Si DB with three O nearest neighbours near the Si(001)/SiO₂ interface (model #2), 2.6 Å into the amorphous SiO2 from interface 1, total charge 0, reaction: Si-H → bare Si + H on a nearby anion / r2SCAN + harmonic transition-state theory (remark: one path at one site in one model; only H's modes are counted; no tunnelling; the same calculation in HSE06 missed its lab check) / kinetic isotope effect on the forward rate, hydrogen over deuterium (at 125 °C) 2.3 / kinetic isotope effect on the forward rate, hydrogen over deuterium (at 400 °C) 1.7